Simulation summary

When valence-band holes in MgZn₂F₆ (#136) is calculated with r2SCAN+SOC, the Seebeck coefficient S at room temperature and doping concentration 1e+18 cm⁻³ is 780 μV K⁻¹, the Seebeck coefficient S at room temperature and doping concentration 1e+19 cm⁻³ is 582 μV K⁻¹, the Seebeck coefficient S at room temperature and doping concentration 1e+20 cm⁻³ is 383 μV K⁻¹ and the Seebeck coefficient S at room temperature and doping concentration 1e+21 cm⁻³ is 185 μV K⁻¹.
We ran r2SCAN+SOC on HfCoP (#62) (remark: The undoped crystal's own electrons and holes change the coefficient by 10 μV/K or more up to 10²¹ per cm³ at 300 K, up to 10²¹ at 600 K and up to 10²¹ at 900 K, and the second set's often at heavier doping and lower temperature too. Those values, of which some even have their sign reversed, hang on the overlap, and on giving electrons and holes the same relaxation time. r2SCAN can close a real gap. HSE06 gives these bands no gap) and found that its Seebeck coefficient along a at zero doping and T = 300 K is 28 μV K⁻¹, its Seebeck coefficient along a at zero doping and T = 600 K is 30 μV K⁻¹, its Seebeck coefficient along a at zero doping and T = 900 K is 7 μV K⁻¹, its Seebeck tensor component Sbb at room temperature without doping is -24 μV K⁻¹, its Seebeck tensor component Sbb at 600 K without doping is -32 μV K⁻¹ and its Seebeck tensor component Sbb at 900 K without doping is -32 μV K⁻¹.